Simulation summary

## Mg-doped polar orthorhombic ZrO2 (Pca2₁) with Mg on 3.12% of cation sites and charge-compensating vacancies on 1.56% of O sites, (001) film, +3% biaxial strain, one Zr31MgO63 SQS
r²SCAN+rVV10 results
remark: not checked against measurements
mean static permittivity (at fixed strain): 28.8
static permittivity normal to the film (at fixed strain): 30.6
mean optical permittivity: 4.95
static permittivity along the long axis a (at fixed strain): 22.0
static permittivity along b (at fixed strain): 33.7
static permittivity along the polar axis c (at fixed strain): 30.6

## Ga-Nb co-doped m-ZrO2 (P21/c), 12.5 cat% Ga and 12.5 cat% Nb, zero pressure, one Zr24Ga4Nb4O64 SQS
LDA results
mean static permittivity (at fixed strain): 21.2
lowest principal static permittivity (at fixed strain): 17.5
middle principal static permittivity (at fixed strain): 22.0
highest principal static permittivity (at fixed strain): 23.9

## Ti-doped monoclinic ZrO2 (P21/c) with 6.25% of cation sites substituted, on a (111) polar-phase template at +3% epitaxial strain, in its own energetically favored orientation, one Zr30Ti2O64 quasirandom configuration
LDA results
remark: not checked against measurements
mean static permittivity (at fixed strain): 22.4
static permittivity normal to the film (at fixed strain, with its long axis at about 55° to the film's normal, its twofold axis at about 55° to the film's normal and the normal within its obtuse angle): 22.6
mean optical permittivity: 5.58
lowest principal static permittivity (at fixed strain): 17.8
middle principal static permittivity (at fixed strain): 23.8
highest principal static permittivity (at fixed strain): 25.7

## monoclinic polymorph of HfO2 (space group P21/c), polar-phase (011) in-plane lattice, ε_∥ = +2%, this phase in its lowest-energy epitaxial orientation
r2SCAN results
remark: not checked against measurements
mean static permittivity (at fixed strain): 19.5
static permittivity normal to the film (at fixed strain, with its long axis at about 45° to the film's normal, its twofold axis in the film's plane and the normal within its obtuse angle): 21.0
mean optical permittivity: 4.75
lowest principal static permittivity (at fixed strain): 16.7
middle principal static permittivity (at fixed strain): 20.5
highest principal static permittivity (at fixed strain): 21.2

## Mg-doped polar orthorhombic HfO2 (Pca2₁) with Mg on 3.12% of cation sites and charge-compensating vacancies on 1.56% of O sites, (111) film, -3% biaxial strain, one Hf31MgO63 SQS
LDA results
remark: not checked against measurements
mean static permittivity (at fixed strain): 20.1
static permittivity normal to the film (at fixed strain): 21.9
mean optical permittivity: 5.10
static permittivity along the long axis a (at fixed strain): 17.6
static permittivity along b (at fixed strain): 21.1
static permittivity along the polar axis c (at fixed strain): 21.7

## CaTiO3 perovskite containing 1 titanium vacancy and 2 oxygen vacancies per 8 formula units, most favorable arrangement found, cell and ions relaxed, space group P1, pseudo-cubic axes with a ≤ b ≤ c, monodomain fixed-strain response at 0 K
LDA results
remark: the same calculation in r2SCAN+rVV10 missed its lab check; the cell is polar, so this may be a frozen ferroelectric's response; r2SCAN+rVV10 overestimates undoped CaTiO3's permittivity
mean static permittivity: 58.4
static permittivity along a: 58.3
static permittivity along b: 58.0
static permittivity along c: 58.9

## Mg:Hf0.5Zr0.5O2, monoclinic P21/c, with Mg on 3.12% of cation sites, compensating V_O on 1.56% and uncompensated V_O on 3.12% of O sites, zero pressure, one Zr16Hf15MgO61 SQS
PBEsol results
remark: not checked against measurements
mean static permittivity (at fixed strain): 19.9
mean optical permittivity: 5.77
lowest principal static permittivity (at fixed strain): 16.2
middle principal static permittivity (at fixed strain): 20.3
highest principal static permittivity (at fixed strain): 23.0

## polar orthorhombic (Pca21) HfO2 with Al on 3.12% of the cation sites and Nb on 3.12% of the cation sites, stress-free, one quasi-random Hf30AlNbO64 cell
r²SCAN+rVV10 results
mean static permittivity (at fixed strain): 21.8
static permittivity along the long axis a (at fixed strain): 19.1
static permittivity along b (at fixed strain): 23.6
static permittivity along the polar axis c (at fixed strain): 22.6

## polar orthorhombic HfO2 with Ce substituting for 6.25% of the cations, (001) film, +3% biaxial strain, one Hf30Ce2O64 SQS
LDA results
remark: not checked against measurements
mean static permittivity (at fixed strain): 26.0
static permittivity normal to the film (at fixed strain): 25.4
mean optical permittivity: 5.35
static permittivity along the long axis a (at fixed strain): 22.2
static permittivity along b (at fixed strain): 30.4
static permittivity along the polar axis c (at fixed strain): 25.4

## tetragonal (P42/nmc) HfO2 with Si on 6.25% of the cation sites, clamped to the polar phase's (111) plane at -1% biaxial strain, in its own lowest orientation, one quasi-random Hf30Si2O64 cell
LDA results
remark: the same calculation in r2SCAN+rVV10 missed its lab check; the tetragonal cell is distorted, and is tetragonal only on average; linear only in small fields; functionals disagree widely
mean static permittivity (at fixed strain): 48.1
static permittivity normal to the film (at fixed strain, with its fourfold axis at about 55° to the film's normal): 76.3
lowest principal static permittivity (at fixed strain): 19.6
middle principal static permittivity (at fixed strain): 36.2
highest principal static permittivity (at fixed strain): 88.6

## monoclinic P21/c HfO2 with 12.5% of the cation sites substituted by V and 3.12% left vacant for charge compensation, zero pressure, one Hf27V4O64 SQS
r²SCAN+rVV10 results
mean static permittivity (at fixed strain): 19.5
lowest principal static permittivity (at fixed strain): 16.1
middle principal static permittivity (at fixed strain): 20.4
highest principal static permittivity (at fixed strain): 22.0

## perovskite modification of SrZrO3, (001)-oriented film under -1% biaxial strain, space group P21/m, pseudocubic axes with a ≤ b, single domain, 0 K, constant strain
r²SCAN+rVV10 with PBEsol's Born charges and ε∞ results
remark: not checked against measurements
mean static permittivity: 32.5
static permittivity normal to the film: 36.6
static permittivity along a: 28.9
static permittivity along b: 31.9
static permittivity along c: 36.6